| Formula | System | Theory | Remark | Result |
|---|---|---|---|---|
| amorphous SiO2 with 4.1 OH per nm² | reaction O-[C4H12NSi]* + HfCp2Me2 → O-Hf(C5H5)2Me* + [C4H12NSi]Me (HfCp2Me2 = bis(cyclopentadienyl)dimethylhafnium) at a full inhibitor layer of bis(dimethylamino)dimethylsilane (bound by SiMe2(NMe2)2 + H* → SiC4H12N* + C2H7N; 2.1 per nm²), 1.45 nm² cell, gas at 10 Pa | transition-state theory on optB88-vdW//r2SCAN+rVV10 | not checked against measurements; a higher saddle may lie on the way; from a constrained structure, not a true saddle; one patch of a glass that a learned potential made; the slab has a lower form; with estimated vibrations | base-10 logarithm of the unimolecular rate constant from the adsorbed state in s⁻¹ at 250 °C -16.8 |
| amorphous Si3N4 film surface with NH2 and NH site densities of 4.3 and 4.3 nm⁻², respectively | reaction [C5H7O2]* + WCl5 → Cl* + [C5H7O2]WCl4 at a full inhibitor layer of acetylacetone (enol) (bound by Hacac + NH2* → C5H7O2* + NH3; 3.4 per nm²), less one molecule per cell,, lateral cell area 1.16 nm², under 10 Pa of gas | transition-state theory on rev-vdW-DF2//r2SCAN+rVV10 | not checked against measurements; its edge-sharing tetrahedra may be unusually reactive; one patch of a glass that a learned potential made; the slab has a lower form; with estimated vibrations | base-10 logarithm of the unimolecular rate constant from the adsorbed state in s⁻¹ at 400 °C -12.9 |
| bare Ru(0001) | reaction Ru(tmm)(CO)3 → Ru(tmm)(CO)2* + CO* (Ru(tmm)(CO)3 = tricarbonyl(trimethylenemethane)ruthenium) at a full inhibitor layer of 1,2,4-triazole (bound by triazole → C2H3N3*; 3.8 per nm²), less one molecule per cell,, 1.57 nm² cell, gas at 10 Pa | transition-state theory on optB88-vdW//r2SCAN+rVV10 | not checked against measurements; from a constrained structure, not a true saddle; the inhibitors move aside, over an unknown barrier; the top may be a constrained point on the way into the layer; with estimated vibrations | base-10 logarithm of the unimolecular rate constant from the adsorbed state in s⁻¹ at 250 °C 9.9 |